{"formula": "ordered PtS0.5Se1.5", "sg": "P-3m1", "case": "ordered P-3m1 structure with 25% unlike-atom pairs", "xc": "MACE-MPA-0 (machine-learned potential)", "remark": "doubtful: it includes the strain energy of another functional's geometry", "formation enthalpy [eV atom⁻¹]": -0.3}
{"formula": "PtPd2IrSi4", "sg": "Pm", "xc": "LDA", "remark": "doubtful: it includes the strain energy of another functional's geometry", "formation enthalpy [eV atom⁻¹]": -0.7}
{"formula": "Ge2FeTaO6", "sg": "P4/mmm", "xc": "GGA-PBE", "remark": "doubtful: it includes the strain energy of another functional's geometry", "formation enthalpy [eV atom⁻¹]": -1.5}
{"formula": "CaGeH4", "sg": "P-6m2", "xc": "GGA-PBEsol", "remark": "doubtful: it includes the strain energy of another functional's geometry", "formation enthalpy [eV atom⁻¹]": -0.1}